DFT results

Task: estimate the r²SCAN result for a neutral Cu vacancy (site 1 of 2) in MnAuCu6 in P-6m2 (24-atom cell, from the pure elements) (remark: not the ground state).
Answer: formation energy 0.90 eV